Calculations on the reaction O-H* + MoOF4 → O-MoF4(OH)* on amorphous SiO<sub>2</sub> surface with an OH density of 4.1 nm⁻² (1.45 nm² supercell) with r²SCAN+rVV10 (remark: this method missed its lab check on barriers; one patch of a glass that a learned potential made; the slab has a lower form) yield an activation barrier from the adsorbed state of 0.73 eV and an E<sub>TS</sub> relative to the separated reactants of -0.33 eV.